First-principles data

BEEF-vdW run on Y₈Ca (I4/mmm, tetragonal), (110)-oriented surface, d_slab = 22.6 Å (remark: doubtful: it includes the strain energy of another functional's geometry) finished: surface formation energy = 1.09 J/m^2
HSE06 hybrid DFT run on Al₆NiCuTi₄ (P3̄m1, trigonal) finished: N(E) within ~0.4 eV of E_F = 0.367 states/eV per atom, spin polarization around the Fermi energy = -30.17 %, maximum local spin moment = 1.033 Bohr magnetons
r2SCAN meta-GGA run on GaIr₆Ru (P4/mmm, tetragonal) finished: lattice constant a = 3.832 angstrom, c lattice constant = 7.684 angstrom
HSE06 hybrid DFT run on 8H-ZnS, iodine on the sulfur site (site 4 of 4), I doping level: 3.12% (remark: doubtful) finished: calculated maximum gap around the Fermi energy = 2.217 eV, cell spin magnetic moment = 0.500 Bohr magnetons, maximum local spin moment = 0.041 Bohr magnetons [observed: undoped ZnS (8H, P63mc): band gap = 3.83 eV]
MACE-MPA-0 (machine-learned potential) run on BiFeBa₂O₆ (Fm3̄m, cubic) (remark: not the ground state) finished: Voigt–Reuss–Hill shear modulus = 63.39 GPa, VRH-averaged elastic modulus E = 160.8 GPa, C11 = 186.7 GPa, C12 = 80.08 GPa, C44 = 71.18 GPa, polycrystalline Poisson's ratio ν (Hill average) = 0.268
r2SCAN meta-GGA run on benitoite-type BaSi₄O₉, gold on the silicon site (6-fold site), 1-in-8 replacement finished: substitution energy E_sub = 10.34 eV
r2SCAN meta-GGA run on ramsdellite TiO2 (Pnma) (remark: doubtful: two programs disagree under PBEsol) finished: reflectivity at 589 nm = 19.93 %, optical constant k at λ = 193 nm = 1.000
MACE-MPA-0 (machine-learned potential) run on Al₂Ga₄P₃Sb₃ (P3m1, trigonal), neutral gallium antisite on the aluminum site (next to 3 P and 1 Sb), pure-element reservoirs, 36-atom supercell finished: defect formation enthalpy ΔH_f = 0.27 eV